Formula; Space group; System; observed; Functional; Result
Nb2CrRuN2; P4mm; neutral Ru-on-Cr antisite, 24-atom cell, from the pure elements; -; DFT (r2SCAN); energy of formation 0.47 eV
HfSnS2Te2; P3m1, No. 156; As dopant on a Te site (site 4 of 4), 1 in 12; -; rVV10; density of states N(E) averaged over approximately E_F ± 0.4 eV 0.372 states/eV per atom
barium uranium nickel oxide Ba2UNiO6; Fm-3m, No. 225; neutral Li in an interstitial position, 40-atom cell; -; DFT (r2SCAN); "calculated largest energy gap near the Fermi level 1.053 eV; calculated E_gap (HOMO-LUMO) 0.000 eV"
lithium iridium silicide Li2IrSi3; P6_3/mmc, No. 194; (10-10) face, 4.3 Å film; bulk Li2IrSi3 (phase not stated): band gap 0 eV (a metal, no gap); hybrid DFT (HSE06); calculated band gap 0.00 eV
chromium molybdenum arsenide CrMoAs2; Pmc2_1, No. 26; (010) face, 6.2 Å film; -; v2-sregTM; vacuum work function 3.50 eV
calcium beryllium nitride CaBe2N2; I4/mcm, No. 140; (100) face, 8.3 Å film; -; DFT (r2SCAN); CBM depth below vacuum 2.68 eV
BaCdOS(11-20) slab; P6_3mc, No. 186; 10.4 Å film; -; HISS; IP 5.61 eV
D0c Pt3Al; -; Sb dopant on an Al site, 1 in 8; -; DFT (r2SCAN); density of states N(E) averaged over approximately E_F ± 0.4 eV 0.463 states/eV per atom